Computed values

## gas-phase protolysis Rh(acac)(cod) + HI → Rh(cod)I + Hacac, Hacac: acetylacetone (enol), acac: acetylacetonate, cod: 1,5-cyclooctadiene
ωB97X-D3(BJ) results
d(Rh–I) of the new bond in the first product: 2.56 Å
Rh–I Mayer bond order in the first product (new bond): 0.90
Hirshfeld partial charge on the Rh atom of the first product: 0.31 e
H-O bond length in the second product (bond formed by the reaction): 1.01 Å
second-product Mayer bond order for the newly created H–O bond: 0.86